First-principles data

Compound & Case & Method & Remark & Result \\
\hline
cubic yttrium oxide & $\mathrm{Si_{Y}}$-$\mathrm{V_{O}}$, charge 0, spin 1/2, on the Y site with 6 O at a mean 2.28 Å, about C1 symmetry, nucleus: Y with 5 O at 2.14 to 2.36 Å, 3.83 Å from the atom with the most spin & PBEsol on HSE06 geometries & this charge is never the stable one; the isotropic part lacks core polarization & isotropic hyperfine constant a of yttrium-89 -12.7 MHz; ⁸⁹Y dipolar hyperfine coupling constant T (A∥ = A$_{iso}$ + 2T) -1.49 MHz \\
amorphous indium gallium zinc oxide with an atomic ratio of In:Ga:Zn = 5:1:3 & Zn atom (bonded to 4 O; to 5 O without the defect; 2.74 Å from the defect) at an O vacancy with one H 2.5 Å away (charge -1; as H on metal; the missing O was bonded to 2 In, 1 Ga and 1 Zn; the metals nearest to the vacant site are In at 1.8 Å, In at 1.9 Å, In at 2.7 Å, In at 3.3 Å and Ga at 3.6 Å) & LAK on r2SCAN geometries & such values missed their lab check; a learned potential made the glass; it may ionize in a larger cell; metals trap two of the electrons, and in HSE06 such forms are almost never as stable as charge +1; the sign means little, as η is near 1 & ⁶⁷Zn quadrupole coupling constant (C_Q) -20.3 MHz \\